Simulation summary

With PBEsol, we obtain for the step along [-12-10] (that of faces tilted towards (0001)) on the (10-11) surface of Co [P63/mmc] (unreconstructed, terrace ending in a close pair of planes, one layer high, from the vicinal (30-34) surface with terraces 14.5 Å wide, lowest-energy edge termination in PBEsol, whose least coordinated atom is Co with 7 neighbours) (remark: the same calculation in r2SCAN+rVV10 missed its lab check; depends on the convention for the terraces' area, here their perpendicular projection) a step formation energy per period of 262 meV and a step formation energy per length of 106.8 meV/Å.
With RPBE on rescaled PBEsol geometries, we obtain for the open step along [11-2] on the N-terminated (111) surface of TiN (titanium nitride) [Fm-3m] (monolayer-high unreconstructed step from the (243) vicinal surface, terrace width 8.9 Å, second most stable edge termination in PBEsol for μ midway between the elemental limits, lowest-coordinated edge atom N (CN 2), stoichiometric) (remark: the same calculation in r2SCAN+rVV10 missed its lab check; a single point with large forces left, so relaxing it would change the energy; may include a rearrangement that the flat terrace's cell can't make; the unreconstructed terrace may be unstable against steps) a step formation energy per period of 781 meV and a step formation energy per length of 149.0 meV/Å.
Calculations on the step along [1-12] on the (110) surface of Ir [Fm-3m] (unreconstructed, one layer high, from the vicinal (5 3 -1) surface with terraces 4.4 Å wide) with LDA on rescaled PBEsol geometries (remark: the same calculation in r2SCAN+rVV10 missed its lab check) yield a step formation energy per period of 353 meV and a step formation energy per length of 75.4 meV/Å.